Simulation summary

Within rev-vdW-DF2, Rh(acac)(CO) adsorbed on Si-terminated MnP-type RhSi(011) (axes b < a < c) (acac: acetylacetonate) is found to have a Rh-C bond length within the adsorbate of 1.87 Å.